| crystal | case | method | remark | thermochemical onset at 0 K [eV] |
|---|---|---|---|---|
| the gas-phase ion-pair formation e⁻ + AlH2(NH2) → AlH(NH2)⁺ + H⁻ + e⁻ | - | ωB97M-V//ωB97X-D3(BJ) | not checked against measurements | 9.67 |
| the gas-phase ion-pair formation e⁻ + SnCl(NMe2) → Sn(NMe2)⁺ + Cl⁻ + e⁻ | - | B2GP-PLYP-D3(BJ)//ωB97X-D3(BJ) | not checked against measurements | 6.85 |
| gas-phase dissociative electron attachment e⁻ + Si(tBu)Cl2 → SiCl2 + tBu⁻ | - | B2GP-PLYP-D3(BJ)//ωB97X-D3(BJ) | not checked against measurements | 1.88 |
| the gas-phase dissociative ionization e⁻ + TeCl(NHMe) → TeCl + NHMe⁺ (rearranged) + 2 e⁻ | - | r²SCAN-D4//ωB97X-D3(BJ) | not checked against measurements | 8.22 |
| the gas-phase ion-pair formation e⁻ + OsF6 → OsF5⁺ + F⁻ + e⁻ | - | B2GP-PLYP-D3(BJ)//ωB97X-D3(BJ) | not checked against measurements | 11.15 |
| gas-phase dissociative electron attachment e⁻ + LaCl3(SMe2) → LaCl2(SMe2)⁻ + Cl | - | r²SCAN-D4//ωB97X-D3(BJ) | not checked against measurements; a ground state's spin is unsure | 4.50 |
| gas-phase dissociative ionization e⁻ + tmeda → (CH3)2NCH2CH2N(CH2)CH3 + H⁺ + 2 e⁻ | parent molecule: tetramethylethylenediamine | B2GP-PLYP-D3(BJ)//ωB97X-D3(BJ) | this method's mean absolute error is over its lab check's limit | 17.36 |
| fragmentation of gaseous Si(NCO)<sub>4</sub> into Si(NCO)<sub>3</sub> and NCO⁻ upon electron capture | - | B2GP-PLYP-D3(BJ)//ωB97X-D3(BJ) | not checked against measurements | 1.83 |
| the gas-phase dissociative electron attachment e⁻ + BMe → B⁻ + CH3 | - | ωB97M-V//ωB97X-D3(BJ) | not checked against measurements | 3.73 |
| gas-phase dissociative ionization e⁻ + SiMe2(nBu) → SiMe(nBu)⁺ + CH3 + 2 e⁻ | - | ωB97M-V//ωB97X-D3(BJ) | not checked against measurements | 9.77 |
| fragmentation of gaseous SiF(NH<sub>2</sub>)<sub>2</sub> into SiF(NH<sub>2</sub>) and NH<sub>2</sub>⁻ upon electron capture | - | ωB97M-V//ωB97X-D3(BJ) | not checked against measurements | 1.67 |
| gas-phase dissociative ionization e⁻ + SiMe(OH) → Si(OH) + CH3⁺ + 2 e⁻ | - | ωB97M-V//ωB97X-D3(BJ) | not checked against measurements | 12.97 |
| the gas-phase dissociative ionization e⁻ + ZrCl2(NEt2) → ZrCl(NEt2)⁺ (rearranged) + Cl + 2 e⁻ | - | r²SCAN-D4//ωB97X-D3(BJ) | not checked against measurements | 11.15 |
| electron-impact cracking of SiHFClI gas to SiHClI⁺ + F + 2e⁻ | - | PBE0-D3(BJ)//ωB97X-D3(BJ) | not checked against measurements | 13.85 |
| BI⁻ formation by electron attachment to gas-phase BFI with loss of a neutral fluorine atom | - | CCSD(T)//ωB97X-D3(BJ) | not checked against measurements | 4.95 |
| gas-phase dissociative ionization e⁻ + W(NtBu)(NMe2)2 → W(NtBu)(NMe2)⁺ + NMe2 + 2 e⁻ | - | r²SCAN-D4//ωB97X-D3(BJ) | not checked against measurements; a ground state's spin is unsure | 9.89 |